{"compound": "C", "space_group": "Fd-3m", "system": "Ni on C's site, charge +1, spin 1/2, about C2v symmetry, nucleus: C with 4 C at 1.51 to 1.55 Å, 2.62 Å from the atom with the most spin, mean of 4 alike", "method": "HSE06", "principal ¹³C hyperfine coupling constant of smallest magnitude [MHz]": 3.98, "A(¹³C) principal value (second largest in magnitude) [MHz]": 4.55, "principal ¹³C hyperfine coupling constant of largest magnitude [MHz]": 8.15, "core spin-polarisation contribution to the ¹³C Fermi contact term [MHz]": -1.13}